DFT results

AgPtMo6 (space group Pm-3), neutral Pt vacancy defect, relative to the pure elements, supercell of 32 atoms
functional: GGA-PBEsol
defect formation energy: 3.90 eV

Hg2CdS3 (space group Imm2), (100) surface plane, d_slab = 12.4 Å
functional: r²SCAN+rVV10
calculated smallest direct gap: 1.023 eV